Simulation summary

Crystal	Symmetry	System	Theory	Computed band gap [eV]	lab value
corundum-type indium oxide (0001)	R-3c	9.7 Å thick film	DFT-PBE	1.45	bulk In2O3 (corundum (α), R-3c): optical gap 3.7 eV